crystal; symmetry; system; method; remark; result
Ni2AuSn4; R-3m; -; HSE06; not checked against measurements; "G/A (ballistic) across (0001) 0.434 ×10¹⁵ S/m²; G/A (ballistic) across (10-10) 0.687 ×10¹⁵ S/m²; G/A (ballistic) across (11-20) 0.663 ×10¹⁵ S/m²; G/A (ballistic) across (10-11) 0.686 ×10¹⁵ S/m²; ⟨G/A⟩ in the ballistic limit, averaged over all plane normals 0.592 ×10¹⁵ S/m²"
amorphous ternary oxide containing indium and gallium in a mole ratio of 2 to 1; -; O atom (neighbours Ga at 1.83 Å (which has 4 O), In at 2.12 Å (6 O), In at 2.18 Å (6 O)), quenched sample no. 1, free of defects, convolved with a 1 eV broadening function, energies calibrated on the observed peak of ZnO; r²SCAN with a full core hole; "not checked against measurements; a learned potential made the glass"; "O K-edge XANES peak height (absolute cross section, peak 1 of 2) 0.95 Mb; absolute height of the 2nd of 2 peaks in the oxygen K-edge absorption spectrum 0.96 Mb"
beta-gallium oxide; C2/m; Fe(Ga)-Ca(Ga) associate, ground-state structure at each charge state q; DD-r²SCAN; "the supercell may bias an open shell's anisotropy; not checked against measurements"; "biaxial strain coefficient of the formation energy ((001) plane, tensile strain positive) in charge state +1, Fermi energy at the valence-band maximum -179 meV/%; linear coefficient of E_f(ε) for uniaxial stress in the [100] direction, ε > 0 in tension, charge state +1, εF at the VBM -23 meV/%"
Si on C's site near the interface of nitrided SiO2 on the polar faces of 4H-SiC; -; 0.4 Å into the 4H-SiC from interface 2, the C face, (000-1), of 4H-SiC against nitrided SiO2, at a site bonded to 1 O + 3 Si; r2SCAN; "one site in one model; a charge may be bound only by the small cell; the same calculation in HSE06 missed its lab check"; "effective correlation energy U_eff at charge state 0 3.19 eV; effective correlation energy U_eff at charge state -1 0.34 eV"
Zn-doped 3C-SiC (F-43m, 7.6×10²⁰ cm⁻³, 1.56% of C sites substituted); -; periodically repeated neutral dopants, lattice constants fixed at the undoped r2SCAN values, no SOC; LAK on r²SCAN geometries; not checked against measurements; "calculated mean energy of the lowest minority-channel dopant-induced gap band relative to the valence-band maximum 1.89 eV; calculated bottom of the lowest minority-spin dopant-induced band in the gap, with respect to the VBM 1.77 eV; calculated maximum energy of the lowest minority-spin defect band in the gap above the valence band edge 2.19 eV; occupancy f of the lowest minority-spin impurity band (IB) in the gap 89 %; Zn weight of the lowest minority-spin impurity band in the band gap 28 %; percentage of the lowest-energy minority-spin dopant-induced gap band residing on atoms next to zinc 32 %"
rearranged form of fluorinated α-Al2O3(1-102), with terminal F and bridging F, after replacing 3.3 O per nm² by 2 F each; -; reaction O(surface) + 2 HF(g) → 2 F(surface) + H2O(g), 1.22 nm² cell; HSE06//r²SCAN+rVV10; "not checked against measurements; a rebuilt layer, which a real surface needn't reach"; "coverage-averaged reaction energy, 0 → this coverage -1.50 eV; ΔEr averaged over the coverage interval starting at 2.5 nm⁻² and ending at this coverage -1.31 eV"
Pca2_1 ZrO2 (100) slab in vacuum (6 cation layers); -; polar axis: c, supercell: 1×2 (51 Å²), surfaces: bare, defects per supercell: 1 Zn_Zr + 1 V_O, dopant position: second cation layer; one-shot HSE06 on r²SCAN+rVV10 orbitals and geometries; not checked against measurements; incorporation energy of Zn from wurtzite ZnO, with monoclinic ZrO2 as by-product 0.854 eV per Zn
AlAs (F-43m) with Se on 6.25% of the As sites (1.4×10²¹ cm⁻³); -; periodic array of neutral dopants, at the undoped r2SCAN lattice, no spin-orbit coupling; LAK on r²SCAN geometries; not checked against measurements; calculated undoped band-gap energy Eg0 2.167 eV
first transition state in the aqueous cleavage of the Ge-Ge bond of Ge(OH)-Ge at a corner of a ten-atom cage cut from germanium and capped with H, as on a (111) face (a cluster model of germanium) by water; -; "3 further explicit waters, in pure water, associative path; at this point: Ge-O forms and 2 H transfers"; B3LYP-D4/C-PCM; -; "Ge–Ge(leaving group) distance 2.589 Å; unsigned wavenumber of the imaginary mode 455 1/cm; length of the forming Ge–O bond 2.167 Å; entering group–reaction centre–leaving group angle 172 deg"
NbF5 + SiCl(CH3)3 → NbClF4 + SiF(CH3)3 (gas-phase ligand exchange); -; -; ωB97X-D3(BJ); -; "Nb–Cl internuclear separation for the new bond in the first-listed product 2.25 Å; MBO(Nb–Cl) for the new bond in the first product 1.12; Nb Hirshfeld charge (first product) 1.06 e; length of the newly formed Si–F bond in the second product 1.62 Å; MBO(Si–F) for the new bond in the second product 1.07; Si Hirshfeld charge (product 2) 0.45 e"
bare zinc-blende ZnS(110); -; etch step HCl(g) → Cl (on 1 Zn) + H (on 1 S), with the surface's Zn-S parted (HCl splitting its H-Cl bond, starting over Zn and S), 1.22 nm² surface cell; rev-vdW-DF2//r²SCAN+rVV10; not checked against measurements; "ΔE_ads prior to reaction (< 0 when bound) -0.53 eV; E(product) − E(separated reactants) -0.17 eV; E_product,min − E_reactants for the same dissociation, product bonding not necessarily as written -0.45 eV"
bare WC(0001), ending in W; -; ordered monolayer of the amine C18H39N (R-NH2 → RNH2*, R = octadecyl); optB88-vdW on rev-vdW-DF2 geometries; this kind of calculation missed its lab check; energetically most favorable coverage on a per-molecule basis (out of 3.9, 4.55 and 5.47) 3.90 molecules/nm²
Pca2_1 Hf0.5Zr0.5O2 (101) slab in vacuum (8 cation layers); -; [001] polar axis, layer-by-layer Hf/Zr ordering, peroxide-type O adsorption on both faces (1 added O per face per 37 Å²); one-shot HSE06 on r²SCAN+rVV10 orbitals and geometries; "not checked against measurements; includes the effect of the field from its faces' net charge; the bare film is only metastable; it may have no barrier to the lower form; only metastable"; adsorption energy per O atom as peroxide, relative to the bare film and O2 (negative if favorable) -0.173 eV
substitutional Cd at the Σ7 (321)[-111] symmetric tilt grain boundary in fcc Al; -; uniaxial tensile strain along the GB normal at 0 K with fixed transverse dimensions, one cadmium atom per 0.30 nm² of GB, bicrystal of 52 sites, 4.9 Å wide at its narrowest, 14 Å between GBs, strain measured from the undoped bicrystal's length; r2SCAN; not fully relaxed; "centre-to-nearest-nucleus radius of the biggest void at 24% elongation 3.0 Å; peak sideways sliding between neighbouring atoms at ε = 24% 2.9 Å"
clean Ir(111); -; "band of the bend of CH bonded to two C and Ir (the 3rd highest in wavenumber of 6 such; one mode per cell) at the reacting site after the step Pt(MeCp)Me3 → Pt(MeCp)Me2* + Me*, cell area 1.0 nm²"; r²SCAN+rVV10; "such values missed their lab check in r2SCAN+rVV10; other bonds also changed, which the equation doesn't show; the product may have lower forms"; ω_harm 1171 1/cm
a bilayer of ZrSSe (S-Zr-Se from the bottom) on HfSe2 in AbC CaB stacking; -; sites lettered from the bottom, anions in capitals, strained to a common lattice; optB86b-vdW; not checked against measurements; Δφ (electrostatic potential in vacuum, above minus below) -90.7 mV